crystal & case & theory & result \\
\hline
Ca and Si co-doped wurtzite AlN (8.33% and 8.33% of cation sites, respectively) & film orientation (0001), +2% biaxial strain, Al$_{40}$Ca$_{4}$Si$_{4}$N$_{48}$ simulation cell, one quasi-random structure & r2SCAN+rVV10 & mean Bader charge of Al 2.49 e; mean Bader charge of Ca 1.43 e; mean Bader charge of Si 3.11 e; mean Bader charge of N -2.46 e \\
wurtzite AlN in which Mg replaces 8.33% of the cations and O replaces 8.33% of the anions & fully relaxed Al$_{44}$Mg$_{4}$N$_{44}$O$_{4}$ supercell, one special quasi-random structure & r2SCAN+rVV10 & mean Bader charge of Al 2.50 e; mean Bader charge of Mg 1.70 e; mean Bader charge of N -2.50 e; mean Bader charge of O -1.78 e \\
wurtzite Al$_{0.67}$Sc$_{0.33}$N in which Mg replaces 2.08% of the cations and O replaces 2.08% of the anions & fully relaxed Al$_{31}$Sc$_{16}$MgN$_{47}$O supercell, one special quasi-random structure & r2SCAN+rVV10 & mean Bader charge of Al 2.49 e; mean Bader charge of Sc 1.88 e; mean Bader charge of Mg 1.70 e; mean Bader charge of N -2.29 e; mean Bader charge of O -1.60 e \\
Mg-doped wurtzite Al$_{0.75}$Sc$_{0.25}$N with 6.25% cation substitution and compensating N vacancies on 2.08% of N sites & fully relaxed Al$_{33}$Sc$_{12}$Mg$_{3}$N$_{47}$ supercell, one special quasi-random structure & r2SCAN+rVV10 & mean Bader charge of Al 2.49 e; mean Bader charge of Sc 1.88 e; mean Bader charge of Mg 1.68 e; mean Bader charge of N -2.34 e \\
charge-compensated Al/Ge co-doped polar orthorhombic Hf$_{0.5}$Zr$_{0.5}$O$_{2}$ (Pca2_1) with Al on 6.25% and Ge on 3.12% of cation sites and vacancies on 1.56% of O sites & fully relaxed Zr$_{15}$Hf$_{14}$Al$_{2}$GeO$_{63}$ supercell, one special quasi-random structure & r2SCAN+rVV10 & mean Bader charge of Al 2.59 e; mean Bader charge of Hf 2.73 e; mean Bader charge of Zr 2.69 e; mean Bader charge of Ge 2.56 e; mean Bader charge of O -1.37 e \\
wurtzite AlN with 16.7% Lu on the cation sublattice & film orientation (0001), -3% biaxial strain, Al$_{40}$Lu$_{8}$N$_{48}$ simulation cell, one quasi-random structure & r2SCAN+rVV10 & mean Bader charge of Al 2.50 e; mean Bader charge of Lu 1.91 e; mean Bader charge of N -2.40 e \\
planar-constrained hexagonal h-AlN with 33.3% of the cations replaced by Gd & on a wurtzite-phase (0001) template at +3% epitaxial strain, single quasirandom Al$_{32}$Gd$_{16}$N$_{48}$ supercell & r2SCAN+rVV10 & mean Bader charge of Al 2.48 e; mean Bader charge of Gd 1.86 e; mean Bader charge of N -2.27 e \\
cubic rocksalt (B1) AlN with 50% indium substitution on the cation sublattice & fully relaxed Al$_{24}$In$_{24}$N$_{48}$ supercell, one special quasi-random structure & r2SCAN+rVV10 & mean Bader charge of Al 2.50 e; mean Bader charge of In 1.68 e; mean Bader charge of N -2.09 e \\